## Sn2SiGe5C2 in No. 8
vdW-DF2 results
average DOS within approximately ±0.2 eV of the Fermi level: 0.072 states/eV per atom

## CrC2 in No. 191
DFT (LDA) results
remark: not the ground state; doubtful: it relaxed to a cell whose proportions differ from the given one's by over 8%
mean atomic volume: 8 Å³ per atom

## Cu2PbGeS2Se2 in C2
DFT (r2SCAN) results
remark: doubtful
directionally averaged hole effective mass (harmonic mean): 0.698 mₑ

## MgCdZn4S6 in No. 156
WC results
mean atomic volume: 21 Å³ per atom

## GaCl3 (gallium chloride) in No. 14, at 8 GPa
DD-r²SCANH results
computed minimum direct energy gap: 5.666 eV

## NiPtIn3 in No. 10
DFT (PBEsol) results
average DOS within approximately ±0.2 eV of the Fermi level: 0.285 states/eV per atom

## Gd3Ni3AlGa2 in No. 38
DFT (r2SCAN) results
average DOS within approximately ±0.2 eV of the Fermi level: 0.691 states/eV per atom
spin polarization P close to the Fermi level: 2.64 %
maximum local spin moment: 6.887 Bohr magnetons

## Fe2Al3Si in No. 227
SevenNet-l3i5 (machine-learned potential) results
mean atomic volume: 13 Å³ per atom

## MgGa2GeO6 in No. 146
rSCAN results
directionally averaged hole effective mass (harmonic mean): 1.742 mₑ

## SnTiO3 in No. 38
DFT (PBEsol) results
lowest zone-center optical phonon frequency (negative if imaginary): -54.27 cm^-1
average electronic part of the relative permittivity: 7.685
polarization-averaged long-wavelength refractive index: 2.772

## In5N2As3 in R3m
PET-OMat-S (machine-learned potential) results
remark: without LO-TO splitting
highest phonon wavenumber at q = 0 (without LO–TO splitting): 489 cm^-1

## Rb2HfClBr5 in I4mm
PET-MAD-S 1.6 (machine-learned potential) results
E_f: -2.0 eV atom⁻¹

## CuAu-ordered copper indium disulfide in No. 115, +1.6% biaxial strain in the (001) plane, other dimensions held
PBE0 results
photon energy at which the absorption coefficient reaches 10 μm⁻¹: 2.366 eV
reflectivity R(λ = 589 nm): 22.73 %
refractive index n (λ = 589 nm): 2.768
extinction coefficient at 589 nm: 0.362
refractive index n (λ = 193 nm): 2.369
extinction coefficient at 193 nm: 1.426
experiment: unstrained CuInS2 (chalcopyrite, I-42d): refractive index 2.6

## Li3LaAg4 in No. 166
DFT (r2SCAN) results
E_f: -0.2 eV atom⁻¹

## InSbO2 in No. 166
AM05 results
average DOS within approximately ±0.2 eV of the Fermi level: 0.158 states/eV per atom
Fermi velocity averaged over the Fermi surface: 12.13 10⁵ m/s

## Al2SSe2 in No. 9, -1% uniaxial strain along [001]
DFT (PBEsol) results
strain-induced change in total energy: 0.532 meV/atom
uniaxial tensile stress (negative in compression): -0.672 GPa

## Cd2Hg2STe3 in No. 156, +0.5% biaxial strain in the (0001) plane
hybrid DFT (HSE06) results
computed band gap: 0.3 eV

## AgC4As3 in Ima2
r²SCAN+D3(BJ) results
mass density: 4.579 g/cc
nearest-neighbor distance averaged over all atoms: 1.704 angstrom
a: 7.228 angstrom
b-axis lattice constant: 9.570 angstrom
lattice constant c: 7.983 angstrom
mean first-shell distance at the As site: 1.888 angstrom

## ZnAs2Te in No. 160, +1% biaxial strain in the (0001) plane
rev-vdW-DF2 results
remark: doubtful
average electron effective mass: 0.21 mₑ

## LiHfRhSn in F-43m
DFT (PBEsol) results
bulk modulus B: 143 GPa

## Pb3CdSnTe5 in No. 160, -0.8% biaxial strain in the (0001) plane
SG4 results
computed band gap: 0.3 eV

## HfZr2TaTe8 in No. 12
rev-vdW-DF2 results
computed band gap: 0.0 eV

## Cu4LiAl in No. 12
vdW-DF2 results
average DOS within approximately ±0.2 eV of the Fermi level: 0.302 states/eV per atom

## CoPtRu2Si5 in No. 156, on the lattice of CoPtNi2Si5
DFT (LDA) results
average DOS within approximately ±0.2 eV of the Fermi level: 0.547 states/eV per atom